Simulation summary

## Sc2Cr2CSi2 (C2/m), (100) surface, 4.2 Å film
hybrid DFT (HSE06) results
remark: doubtful: it includes the strain energy of another functional's geometry
surface energy γ: 1.76 J/m2

## Nb3VO10 (P1, No. 1)
AM05 results
remark: doubtful: it includes the strain energy of another functional's geometry
formation energy: -2.69 eV atom⁻¹

## SrLaFeSnO6 (Pc, No. 7), Sn_Sr× defect, 40-atom supercell
hybrid DFT (HSE06) results
remark: not the ground state
calculated largest gap near EF: 2.538 eV
calculated energy gap between occupied and unoccupied states: 2.538 eV
cell spin magnetic moment: 20 Bohr magnetons
largest local magnetic moment (spin contribution): 4.178 Bohr magnetons

## AlB2-type YB2 (P6/mmm, No. 191), Sb_Y defect, 1 out of 18
SevenNet-0 (machine-learned potential) results
substitutional energy: 1.77 eV

## Pb3SnS4(010) slab (P21/m, No. 11), 4.1 Å thick film
SCAN+rVV10 results
E_vac − E_CBM: 3.22 eV

## Hf2FeIr (P4/mmm, No. 123), Fe_Ir× defect, 32-site supercell, all Δμ = 0 relative to the elemental phases
MS-PBEl results
remark: doubtful: it includes the strain energy of another functional's geometry
energy of formation: 1.27 eV

## triclinic BiNbO4
DFT (LDA) results
remark: doubtful: it includes the strain energy of another functional's geometry
formation energy: -2.49 eV atom⁻¹

## AuBi, slab cut parallel to the (001) plane, approximately 12 Å thick
hybrid DFT (HSE06) results
calculated Eg: 0.00 eV

## Bi2SSe2 (Cm, No. 8)
BEEF-vdW results
atomic volume: 31.0 Å³ per atom

## NiAgSe3, (010) film, about 12 Å thick (on the ordered crystal's own axes), with S for the outermost Se
DFT-PBEsol results
net magnetization: 0.03 μB/atom

## Pb3Sn2HgTe6 (Pm), Sb substituting for Te (next to 5 Pb and 1 Sn), 1 in 12
r2SCAN+SOC results
remark: doubtful: the cells may differ in a second way, such as a distortion that only some of them made, so their differences needn't come from the stated change
density of states within about 0.4 eV of the Fermi energy: 0.315 states/eV per atom

## 1T-TiS2 (P-3m1), Sb substituting for S, 1 in 18
PET-MAD-S 1.6+D3(BJ) (machine-learned potential) results
substitutional energy: 2.34 eV

## Co3Pd (I4/mmm), Cu substituting for Co (site 2 of 2), 16.7% Cu
DFT-PBEsol results
density of states within about 0.4 eV of the Fermi energy: 1.064 states/eV per atom
spin polarization ratio near the Fermi energy: -68.61 %
cell spin magnetic moment: 9.258 Bohr magnetons
largest local magnetic moment (spin contribution): 1.804 Bohr magnetons

## NiHg4 (Im-3m)
DFT (LDA) results
density of states within about 0.4 eV of the Fermi energy: 0.289 states/eV per atom

## In7GaSe8 (Cm), sheet, 1 layer
DFT (LDA) results
remark: doubtful
E_vac − E_CBM: 4.58 eV

## Ca2Cu3Ga (P63/mmc, No. 194)
DFT-PBEsol results
calculated Eg: 0.00 eV

## In4Al3PAs6 (R3m, No. 160), Sn_In defect (site 1 of 4), 1 out of 12
hybrid DFT (HSE06) results
remark: doubtful: it includes the strain energy of another functional's geometry
substitutional energy: 1.50 eV

## RuCu2O5 (C2/m)
DFT (r2SCAN) results
lattice parameter a: 9.478 angstrom
cell parameter along the b axis: 6.419 angstrom
unit cell dimension c: 8.398 angstrom

## Sc2Hf3N4 (P-3m1), (10-10) surface, 11.0 Å film
DFT (r2SCAN) results
density of states within about 0.2 eV of the Fermi energy: 0.410 states/eV per atom

## MgY3Ir2RhZn2(010) slab (Amm2, No. 38), 6.2 Å thick film
DFT (r2SCAN) results
mean NN distance: 2.686 angstrom
slab thickness d between the centres of the outermost atoms: 4.917 angstrom
smallest interatomic separation: 2.604 angstrom

## TiPt3S8 (P-3m1, No. 164), Sb_Pt defect (site 1 of 2), 1 out of 12
rVV10 results
substitutional energy: 0.95 eV

## Al2GeSiO7 (Cc)
DFT (LDA) results
calculated largest gap near EF: 4.264 eV
calculated energy gap between occupied and unoccupied states: 4.264 eV

## Ni3AuInBi (P3m1, No. 156)
DFT (LDA) results
remark: doubtful: it includes the strain energy of another functional's geometry
formation energy: 0.02 eV atom⁻¹

## anticotunnite Li2O(001) slab, 11.7 Å thick film
rigid-ion Morse (force field) results
surface energy γ: 0.84 J/m2